{"compound": "Tl₃Ni₂PaO₆", "space_group": "C2/m, #12", "method": "r²SCAN+U", "Bader partial charge averaged over Tl sites [e]": 0.66, "Bader partial charge averaged over Ni sites [e]": 1.29, "Bader partial charge averaged over Pa sites [e]": 2.87, "Bader partial charge averaged over O sites [e]": -1.24}
{"compound": "BaMnMoO₆", "space_group": "P312, #149", "method": "r²SCAN+U", "Bader partial charge averaged over Ba sites [e]": 1.72, "Bader partial charge averaged over Mn sites [e]": 2.01, "Bader partial charge averaged over Mo sites [e]": 2.91, "Bader partial charge averaged over O sites [e]": -1.11}
{"compound": "C₁₇H₁₄O₇", "space_group": "P1̄, #2", "method": "r²SCAN+rVV10", "Bader partial charge averaged over C sites [e]": 0.34, "Bader partial charge averaged over H sites [e]": 0.19, "Bader partial charge averaged over O sites [e]": -1.19}
{"compound": "SrSnSiS4", "space_group": "P21/m", "method": "r2SCAN meta-GGA", "Bader partial charge averaged over Sr sites [e]": 1.58, "Bader partial charge averaged over Sn sites [e]": 1.18, "Bader partial charge averaged over Si sites [e]": 2.70, "Bader partial charge averaged over S sites [e]": -1.36}
{"compound": "Y₆CoSn₂", "space_group": "Imm2, #44", "method": "r2SCAN meta-GGA", "Bader partial charge averaged over Y sites [e]": 1.27, "Bader partial charge averaged over Co sites [e]": -2.96, "Bader partial charge averaged over Sn sites [e]": -2.34}
{"compound": "ZnAs₂F₈", "space_group": "C2/c, #15", "method": "r²SCAN+rVV10", "Bader partial charge averaged over Zn sites [e]": 1.54, "Bader partial charge averaged over As sites [e]": 2.10, "Bader partial charge averaged over F sites [e]": -0.72}
{"compound": "Y₂FeRuO₇", "space_group": "Imma, #74", "method": "r²SCAN+U", "Bader partial charge averaged over Y sites [e]": 2.27, "Bader partial charge averaged over Fe sites [e]": 1.96, "Bader partial charge averaged over Ru sites [e]": 2.15, "Bader partial charge averaged over O sites [e]": -1.23}
{"compound": "YAgZn4", "space_group": "F-43m", "method": "r2SCAN meta-GGA", "Bader partial charge averaged over Y sites [e]": 1.60, "Bader partial charge averaged over Ag sites [e]": -0.36, "Bader partial charge averaged over Zn sites [e]": -0.31}